With Boltzmann equation in r2SCAN, we obtain for Ag2GaAlTe4 (space group I-4, No. 82) (temperature: 300) a mean lattice thermal conductivity at 300 K by the Boltzmann equation in r2SCAN of 1.66 W/(m K), a lattice thermal conductivity in its worst direction at 300 K by the Boltzmann equation in r2SCAN of 1.61 W/(m K), a ratio of the best direction's lattice thermal conductivity to the worst's at 300 K by the Boltzmann equation in r2SCAN of 1.05, a mean width of the phonons, as a share of their frequency, at 300 K by the Boltzmann equation in r2SCAN of 2.75 % and a share of the lattice thermal conductivity that is tunnelling between modes at 300 K by the Boltzmann equation in r2SCAN of 4.63 %.
With HSE06, we obtain for NaLi2Ga9Sn3P12 (space group P3m1) a theoretical least direct gap of 1.46 eV.
With PBEsol, we obtain for ScCoBC (space group P4/nmm, No. 129) a density of 5.09 g/cm³, an energy above competing phases of 102 meV/atom and a states at Fermi level of 0.61 per eV per atom.
With r2SCAN+rVV10, we obtain for Na2Li2Ca8BiSb3O4(102) (space group Pmmm, No. 47) (remark: may be polar) a surface energy of 1.30 J/m2.
With r2SCAN+DMFT at 600 K with U = 6.2 eV and J = 0.8 eV, paramagnetic, with an assumed rate for phonons, we obtain for Bi4Ru3IrO14 (space group R-3m) (u: 6.2, j: 0.8, double counting: following, bands: r2scan, kelvin: 600) a paramagnet's resistivity at 600 K by DMFT of 432 μΩ cm.
With r²SCAN, we obtain for YPdGa2 (space group Cmcm, No. 63) a spin polarisation of the current, negative for the minority spin of 0.00 %, a lowest plasma frequency of any direction of 4.31 eV, a highest plasma frequency of any direction of 4.62 eV, a resistivity times mean free path of 15.9 10⁻¹⁶ Ω m², a resistivity times mean free path, along the best axis of 13.8 10⁻¹⁶ Ω m² and a resistivity times mean free path, along the worst axis of 17.6 10⁻¹⁶ Ω m².
Calculations on Mg3ZnTi4O12 (space group R3, No. 146) with HSE06 yield a theoretical band gap of 5.04 eV.
Calculations on Sc2Al4WO12 (space group R-3, No. 148) (temperature: 300) with HSE06 yield a lattice thermal conductivity along c at 300 K by the Boltzmann equation in HSE06 of 10.74 W/(m K).
Calculations on Cs2CdGeTe4(012) (space group Fddd, No. 70) with r2SCAN+rVV10 yield a surface energy of 0.22 J/m2.
Calculations on 1T-VSe2 with r2SCAN+rVV10 yield a volume of 20.6 Å³/atom.
With RPBE, we obtain for ZnAlSbTe (space group R3m, No. 160) (compare: mixture) a volume in RPBE of 30.87 Å³ per atom and a formation energy in RPBE of -0.338 eV per atom.
With G0W0 with the Bethe-Salpeter equation (from r2SCAN), we obtain for rocksalt SrTe (space group Fm-3m, No. 225) a theoretical binding energy of the exciton that the optical gap counts of 0.22 eV.